DFT results

PET-OMat-S (machine-learned potential) run on Co8Ti3W (R3m) finished: minimum optical phonon frequency ω_min at the Γ point (imaginary modes negative) = -66.26 cm-1
GGA-PBEsol run on ZrSiC2 (R3m), +0.8% uniaxial strain along [0001] finished: minimum optical phonon frequency ω_min at the Γ point (imaginary modes negative) = 128.5 cm-1
r²SCAN run on Cd2SeTe (P3m1), -1.5% isotropic strain within the (0001) plane finished: minimum optical phonon frequency ω_min at the Γ point (imaginary modes negative) = 29.05 cm-1
PET-OMat-S (machine-learned potential) run on AlGaS3 (R3c) finished: minimum optical phonon frequency ω_min at the Γ point (imaginary modes negative) = 99.56 cm-1
EAM (force field) run on PdPt3 (Pm-3m) finished: minimum optical phonon frequency ω_min at the Γ point (imaginary modes negative) = 103.2 cm-1
PBE+D3(BJ) run on 1T-Se2Ti, +0.5% isotropic strain within the (0001) plane finished: minimum optical phonon frequency ω_min at the Γ point (imaginary modes negative) = 140.3 cm-1
GGA-PBEsol run on O4SiZr (F-43m), with the lattice vectors of TiSiO4 finished: minimum optical phonon frequency ω_min at the Γ point (imaginary modes negative) = -217.5 cm-1
GGA-PBEsol run on PtSe4Sn, 2D form, +2% in-plane biaxial strain finished: minimum optical phonon frequency ω_min at the Γ point (imaginary modes negative) = 76.76 cm-1
Stillinger-Weber (force field) run on MoS4W, 2D form, +1.5% in-plane biaxial strain finished: minimum optical phonon frequency ω_min at the Γ point (imaginary modes negative) = 140.2 cm-1
rigid-ion Morse (force field) run on Al2O3 (P-4m2) finished: minimum optical phonon frequency ω_min at the Γ point (imaginary modes negative) = -279.4 cm-1
GGA-PBEsol run on SSeZn2 (R3m) finished: minimum optical phonon frequency ω_min at the Γ point (imaginary modes negative) = 59.29 cm-1
GGA-PBEsol run on B2 TiRu (Pm-3m), +3% uniaxial strain along [001] finished: minimum optical phonon frequency ω_min at the Γ point (imaginary modes negative) = 217.6 cm-1
optB88-vdW run on CdCl4Zn, 2D form, +2% in-plane biaxial strain (remark: doubtful: the pseudopotential, basis or grid may have caused an error) finished: minimum optical phonon frequency ω_min at the Γ point (imaginary modes negative) = -156.8 cm-1
PET-OMAD-S (machine-learned potential) run on As2Br3Ca6Cl3 (Pmmm) finished: minimum optical phonon frequency ω_min at the Γ point (imaginary modes negative) = 29.46 cm-1
r²SCAN run on CrSi2 (P6_422), -1.5% isotropic strain within the (0001) plane finished: minimum optical phonon frequency ω_min at the Γ point (imaginary modes negative) = 213.4 cm-1
PET-OMat-S (machine-learned potential) run on Ta2Fe3Ga (P63/mmc) finished: minimum optical phonon frequency ω_min at the Γ point (imaginary modes negative) = 60.05 cm-1
GGA-PBE run on cubic perovskite GeO3Ti finished: minimum optical phonon frequency ω_min at the Γ point (imaginary modes negative) = -236.1 cm-1, mean electronic dielectric constant ε_∞ = 9.661, static refractive index n(0) averaged over directions = 3.108, Δn (n_e − n_o) = 0.000
GGA-PBE run on Ge7Si (Pmm2), [100]–[010] shear strain: +2.25% finished: minimum optical phonon frequency ω_min at the Γ point (imaginary modes negative) = 72.39 cm-1
PBEsol+D3(BJ) run on GaInS2 (R3m) finished: minimum optical phonon frequency ω_min at the Γ point (imaginary modes negative) = 56.87 cm-1
LDA run on F6InNa3 (Fm-3m), under an applied pressure of 20 GPa finished: minimum optical phonon frequency ω_min at the Γ point (imaginary modes negative) = -222.5 cm-1
GGA-PBE run on C2CrNb (P-6m2) finished: minimum optical phonon frequency ω_min at the Γ point (imaginary modes negative) = 215.3 cm-1
SevenNet-l3i5 (machine-learned potential) run on NbO6Sr2Ti (P4/mmm) finished: minimum optical phonon frequency ω_min at the Γ point (imaginary modes negative) = 74.80 cm-1
MACE-MPA-0 (machine-learned potential) run on L10 PdZn (P4/mmm), -1% uniaxial strain along [100] finished: minimum optical phonon frequency ω_min at the Γ point (imaginary modes negative) = 145.9 cm-1
GGA-PBE run on Bi2GaIn (P-4m2) finished: minimum optical phonon frequency ω_min at the Γ point (imaginary modes negative) = 25.59 cm-1